{"formula": "SnSiGe2", "sg": "No. 115", "case": "B_{Si} defect (site 2 of 2), substitution level 1/6", "xc": "r2SCAN+SOC", "remark": "doubtful: it includes the strain energy of another functional's geometry", "ΔE_sub [eV]": 1.17}
{"formula": "Y2IrNi", "sg": "No. 225", "case": "Zr_{Y} defect, substitution level 1/16", "xc": "r2SCAN meta-GGA", "ΔE_sub [eV]": -0.06}